DFT results

At the DFT-r2SCAN level, hexagonal thorium diboride (P6/mmm, hexagonal) shows a shear modulus of 144 GPa and a Young's modulus of 330 GPa. At the DFT-r2SCAN level, the (012) surface of SrIrGa4 (Pmma) shows a surface energy of 1.01 J/m². According to DFT-r2SCAN, tetragonal magnesium ditantalate (P4_2/mnm, tetragonal) has a density of 7.82 g/cm³, an energy above competing phases of -43 meV/atom and a cohesive energy of 6.96 eV/atom. At the DFT-r2SCAN level, the (115) surface of Zr3Ti4Al13 (P4/mmm) shows a work function of 4.43 eV.